DFT results

formula & case & method & remark & average net charge of the interlayer's boron atoms from Bader partitioning [e] & shortest B-Mo contact [Å] \\
\hline
bcc-Mo(110)/B/bcc-Mo(110) with an interfacial B areal density of 7.1 nm⁻² & bottom-to-top order, close-packed directions parallel & r2SCAN meta-GGA & an idealized interface & -0.71 & 2.14 \\